Calculated properties

Ba-doped m-HfO2 (P21/c), 6.25 cat% Ba, with 3.12% compensating O vacancies, -2% biaxial strain relative to the polar phase's (001) plane, lowest-energy orientation for this phase, one Hf30Ba2O62 SQS cell
functional: r²SCAN+rVV10
remark: the monoclinic phase is strongly distorted
effective number of nearest neighbors of Ba: 6.5
average bond length of Ba: 2.588 angstrom
effective number of nearest neighbors of Hf: 6.2
average bond length of Hf: 2.098 angstrom
effective number of nearest neighbors of O: 3.1
average bond length of O: 2.102 angstrom